Computed values

At the r²SCAN level, Ga$_{3}$NiCo$_{2}$ (P4/mmm, tetragonal) shows a heat of formation of -0.25 eV atom⁻¹.

According to HSE06, C8H16CuN4O2 (P-1) has a theoretical minimum direct band gap of 3.57 eV.

At the r²SCAN level, Cu$_{3}$LiCs$_{2}$F$_{12}$ (R$\bar{3}$m, rhombohedral) shows an unsigned quadrupole coupling constant (QCC) of Li of 0.018 MHz, a Li NQR frequency ν$_{NQR}$ (highest line) of 0.009 MHz, a zz component of the Cu electric-field-gradient tensor in its principal axis system of -8.51 ×10²¹ V/m², an electric field gradient asymmetry η at the copper nucleus of 0.01, an unsigned quadrupole coupling constant (QCC) of Cu of 45.2 MHz and a Cu NQR frequency ν$_{NQR}$ (highest line) of 22.6 MHz.

At the r2SCAN shifted to the HSE06 gap level, Pb$_{2}$TlRbF$_{6}$ (Amm2, orthorhombic) shows a static refractive index n(0) of 1.74, an optical permittivity ε$_{opt}$ of 3.03, a n at 589 nm of 1.78, an optical anisotropy Δn in the long-wavelength limit of 0.008, a double refraction for 589 nm light of 0.009 and an Abbe number of 28.

At the r2SCAN+U+rVV10 level, Fe$_{2}$Tl$_{2}$Br$_{7}$ (Cm, monoclinic) shows an effective density of states in the valence band at 300 K of 2.5e+20 cm⁻³, a splitting between the top valence band and the next same-spin band of 0.03 eV and an energy distance to the opposite-spin VBM of 0.03 eV.

According to r2SCAN+U+rVV10, VPbKBr$_{6}$ (P$\bar{3}$1c, trigonal) has an effective density of states in the valence band at 300 K of 3.8e+20 cm⁻³, a splitting between the top valence band and the next same-spin band of 0.00 eV and an energy distance to the opposite-spin VBM of 0.38 eV.

At the r2SCAN+rVV10 level, Zn$_{2}$HgCs$_{2}$Cl$_{6}$ (P$\bar{1}$, triclinic) shows a volume per atom of 33.5 Å³ per atom.

According to r²SCAN, Mg4Ag3Al (P4/mmm) has a NN Mg–Ag separation of 2.83 Å and a NN Mg–Al separation of 2.93 Å.

According to r2SCAN+rVV10 shifted to the HSE06 gap, Hg$_{7}$P$_{4}$Br$_{6}$ (P2$_{1}$/c, monoclinic) has a theoretical absorption threshold measured from the band-gap energy of 0.27 eV, a direct-transition absorption onset at α = 10 × 10⁴ cm⁻¹ of 3.06 eV, a 589 nm absorption coefficient due to k-conserving transitions of 0.00 per μm and an ideal solar cell efficiency for a 0.5 μm thick absorber with direct absorption only of 8.2 %.

According to r²SCAN, La$_{2}$P$_{3}$N$_{7}$ (C2/c, monoclinic) has a number of electrons in occupied 5d states per La atom of 1.3, a mean energy of the filled lanthanum 5d states measured from the valence band edge of -2.76 eV, a number of electrons in occupied 4f states per La atom of 0.2, a mean energy of the filled lanthanum 4f states measured from the valence band edge of -1.71 eV, a number of electrons in occupied 3p states per P atom of 1.4 and a mean energy of the filled phosphorus 3p states measured from the valence band edge of -6.31 eV.

According to r²SCAN, Pd$_{6}$Ni$_{2}$Mn (C2/m, monoclinic) has a μ_Mn of 4.02 μB and a μ_Ni of 1.11 μB.

At the r2SCAN+rVV10 level, GaSr$_{2}$GeSe$_{5}$ (Cmc2$_{1}$, orthorhombic) shows a volume per atom of 25.5 Å³ per atom.

At the r²SCAN level, LaCu2In2 (C2/m) shows an absorptive part of the interband relative permittivity at 0.5 eV of 66, an absorptive part of the interband relative permittivity at 0.75 eV of 43, an absorptive part of the interband relative permittivity at 1 eV of 25, an absorptive part of the interband relative permittivity at 1.25 eV of 21, an absorptive part of the interband relative permittivity at 1.5 eV of 20 and an absorptive part of the interband relative permittivity at 2 eV of 20.

According to r2SCAN+rVV10, HgTl$_{2}$CsBr$_{6}$ (Cm, monoclinic) has a thallium 6s density of states at the Fermi energy per eV per thallium atom of 0.30, a thallium 6p density of states at the Fermi energy per eV per thallium atom of 0.052, a mercury 5d density of states at the Fermi energy per eV per mercury atom of 0.006 and a bromine 4p density of states at the Fermi energy per eV per bromine atom of 0.17.

At the r2SCAN+rVV10 level, Ca$_{4}$GeBr$_{5}$ (C2/m, monoclinic) shows a volume per atom of 31.0 Å³ per atom.

At the r2SCAN+U level, Cr$_{3}$Ni$_{3}$Li$_{4}$Te$_{2}$O$_{16}$ (Cm, monoclinic) shows a spin polarization of the current of -27 %.

According to HSE06, salesite CuIO$_{4}$H has a theoretical band gap of 4.10 eV.

According to r²SCAN, Ta$_{4}$SnSe$_{8}$ (P6$_{3}$/mmc, hexagonal) has a volume per atom of 24.4 Å³ per atom.

At the HSE06 level, K3LiSi4 (Pnma) shows a theoretical band gap of 2.14 eV.

According to r²SCAN, InCuBaP$_{2}$ (C2/m, monoclinic) has a b-axis hole mass m$_{h}$,b of 0.23 m0, a hole effective mass perpendicular to the ab plane of 2.0 m0 and a m$_{h}$* along a of 4.2 m0.

At the r2SCAN+rVV10 level, C$_{3}$H$_{9}$Cl$_{2}$N$_{5}$ (P$\bar{1}$, triclinic) shows an effective hole mass along a direction 5° from the a axis of 3.2 m0, a hole effective mass at 8° from the b axis of 15 m0 and a hole eff. mass (4° from ab-plane normal) of 44 m0.

At the r2SCAN+rVV10 level, HgSb$_{4}$Se$_{7}$ (P$\bar{3}$m1, trigonal) shows an electron DOS mass m$_{de}$ of 0.13 m0, an effective conduction band density of states (300 K) of 1.1e+18 cm⁻³, a splitting between the lowest and second-lowest conduction bands of 0.26 eV, a valence-band hole effective mass of 0.39 m0, an effective hole mass for density of states calculations of 0.46 m0 and an effective density of states in the valence band at 300 K of 7.9e+18 cm⁻³.

According to r²SCAN, Zn$_{2}$MgLaSi$_{2}$ (P$\bar{3}$m1, trigonal) has a NN Zn–Si separation of 2.50 Å, a NN Mg–Zn separation of 2.81 Å and a NN La–Si separation of 3.18 Å.

According to r2SCAN+rVV10 shifted to the HSE06 gap, C11H9ClN2O4 (P-1) has a principal refractive index at 589 nm (16° from b) of 1.64, a n (λ = 589 nm, E nearly ⊥ bc) of 2.05 and a refractive index at 34° from [001] at a wavelength of 589 nm of 3.19.

According to r²SCAN, V$_{3}$Bi$_{3}$Sr$_{2}$O$_{14}$ (P$\bar{1}$, triclinic) has an electron DOS mass m$_{de}$ of 5.2 m0, an effective conduction band density of states (300 K) of 3e+20 cm⁻³, a splitting between the lowest and second-lowest conduction bands of 0.00 eV, a valence-band hole effective mass of 5.4 m0, an effective hole mass for density of states calculations of 6.6 m0 and an effective density of states in the valence band at 300 K of 4.2e+20 cm⁻³.

According to r2SCAN shifted to the HSE06 gap + SOC, ordered TlBr$_{0.25}$Cl$_{0.75}$ (Pmmm, orthorhombic) has a theoretical absorption threshold measured from the band-gap energy of 0.58 eV, a direct-transition absorption onset at α = 10 × 10⁴ cm⁻¹ of 3.61 eV, a 589 nm absorption coefficient due to k-conserving transitions of 0.012 per μm and an ideal solar cell efficiency for a 0.5 μm thick absorber with direct absorption only of 10.7 %.

At the r²SCAN level, IrMgCa$_{4}$ (C2/c, monoclinic) shows a width of the energy range where the principal components of Re ε differ in sign of 0.00 eV and an absorptive part ε$_{2}$ of the interband dielectric function averaged from 800 to 2500 nm of 33.

According to r2SCAN+rVV10, Ba8BiSb3Br4 (R-3m) has a zz component of the Bi electric-field-gradient tensor in its principal axis system of 13.8 ×10²¹ V/m², an electric field gradient asymmetry η at the bismuth nucleus of 0.00, an unsigned quadrupole coupling constant (QCC) of Bi of 140 MHz, a Bi NQR frequency ν$_{NQR}$ (highest line) of 23.4 MHz, a zz component of the Sb electric-field-gradient tensor in its principal axis system of 6.09 ×10²¹ V/m² and an electric field gradient asymmetry η at the antimony nucleus of 0.04.

At the r²SCAN level, Cu$_{5}$CaSi$_{2}$ (Immm, orthorhombic) shows a number of electrons in occupied 3d states per Cu atom of 9.7, a Cu 3d-band center vs. E$_{F}$ (occupied states) of -3.36 eV, a number of electrons in occupied 3p states per Si atom of 3.6 and a Si 3p-band center vs. E$_{F}$ (occupied states) of -3.41 eV.

According to r²SCAN, IrInBa$_{2}$O$_{6}$ (Fm$\bar{3}$m, cubic) has a Curie point T$_{c}$ of 181 K, a molecular-field ordering temperature of 240 K, a Weiss temperature θ$_{W}$ of 240 K and a magnon energy bandwidth of 95 meV.

At the r2SCAN+rVV10 level, C$_{24}$H$_{31}$KN$_{4}$O$_{16}$ (P$\bar{1}$, triclinic) shows an E(VB) − E(VB−1) of 0.11 eV.

According to r2SCAN+rVV10, C$_{7}$H$_{9}$NOS (P2$_{1}$/c, monoclinic) has a hole effective mass at 11° from the normal to the bc plane of 3.5 m0 and a b-axis hole mass m$_{h}$,b of 49 m0.